First-principles data

DFT-PBEsol predicts that LiCaAgAl (space group F-43m) (remark: without LO-TO splitting) has a highest phonon wavenumber at q = 0 (without LO–TO splitting) of 313 cm⁻¹.

optB88-vdW gives ZrNbO$_4$ (space group P4/mmm) a density of states N(E) averaged over approximately E$_F$ ± 0.2 eV of 0.725 states/eV per atom.

DFT-PBEsol gives LaScO$_3$ (space group P-3m1) an electron band mass of 1.65 m0.

DFT-PBE gives ordered W$_{0.5}$Mo$_{0.5}$O$_3$ (space group Cmm2) (-1% uniaxial strain along [100]) an a-axis lattice constant of 10.70 angstrom, a lattice constant b of 10.84 angstrom, a c of 3.968 angstrom, a ρ$_{calc}$ of 5.425 g/cm³, a mean nearest-neighbour (NN) spacing of 1.783 angstrom and a minimum first-shell coordination distance d$_{min}$ of O of 1.731 angstrom.

DFT (LDA) gives VTa$_2$MoSi$_8$ (space group P4/mmm) a volume per atom of 13 Å³/atom.

DFT-PBEsol gives SiC (space group P-6m2) a density of states N(E) averaged over approximately E$_F$ ± 0.2 eV of 0.284 states/eV per atom, an average electron speed at the Fermi level of 10.84 10⁵ m/s and an energy relative to the R3m phase of 1234 meV/atom.

DFT-PBEsol predicts that Bi$_2$IrAlO$_6$ (space group P4/mmm) has a volume per atom of 12 Å³/atom.

DFT-PBE gives Mn$_3$GaN (space group Pm-3m) a formation energy of -0.3 eV atom⁻¹.